r2SCAN+rVV10 predicts that a loss peak (mostly the Si-H stretch of SiH bonded to three C) in the infrared difference spectrum (after less before, reacting groups only, field normal to the surface, 20 cm-1 line width) of the step H* + H* → H2(g) (at an atom of a step's edge and the lower terrace's nearest (C-H and Si-H); with very narrow terraces) on H-terminated 4H-SiC(0001) with bilayer steps (A_cell = 2.6 nm²) (remark: not checked against measurements; the product may have lower forms) has an integrated IR intensity of a single line as high as the loss peak, per cell of 14 km/mol. r2SCAN+rVV10 predicts that a loss peak (mostly the Ge-H stretch of GeH bonded to three Ge) in the infrared difference spectrum (after less before, reacting groups only, field normal to the surface, 20 cm-1 line width) of the step Ge-H* + SiMe3(NMe2) → Ge-NMe2* + SiHMe3 on H/Ge(100)-(2×1) at 1 ML coverage (one H on each dimerized Ge) (A_cell = 1.3 nm²) (remark: not checked against measurements; this method's intensities are noisy on Si and Ge, and weak ones by twofold or more; the product may have lower forms) has an integrated IR intensity of a single line as high as the loss peak, per cell of 28 km/mol. r2SCAN+rVV10 gives a loss peak (mostly the O-H stretch of hydrogen-bonded OH bonded to two Hf; the higher in wavenumber of 2 such) in the infrared difference spectrum (after less before, reacting groups only, field normal to the surface, 20 cm-1 line width) of the step (O)2HfCl2* + H2O → (O)2HfCl(OH)* + HCl (earlier: HfCl4 binds at O-H and loses Cl as HCl, then the grafted group loses Cl as HCl to another O-H) on hydroxylated m-HfO2(-111) with 2.3 terminal and 2.3 bridging OH groups per nm² (A_cell = 1.3 nm²) (remark: not checked against measurements; the product may have lower forms) an integrated IR intensity of a single line as high as the loss peak, per cell of 16 km/mol. r2SCAN+rVV10 gives a loss peak (mostly the symmetric Si-H stretch of SiH2 bonded to two Si) in the infrared difference spectrum (after less before, reacting groups only, field normal to the surface, 20 cm-1 line width) of the step SiH2* → Si* + H2(g) (bridging the two atoms of one dimer (Si and Si)) on otherwise clean Si(001)-2×1 (2.4 nm² cell) (remark: not checked against measurements; this method's intensities are noisy on Si and Ge, and weak ones by twofold or more; the product may have lower forms) an integrated IR intensity of a single line as high as the loss peak, per cell of 40 km/mol.